compound	space group	method	result
SrFe2ZrO6 (strontium iron zirconium oxide)	P4/mmm, #123	TPSS	magnetic moment 0.25 μ_B/atom
AlB6As7	R3	SCAN	computed band-gap energy 1.41 eV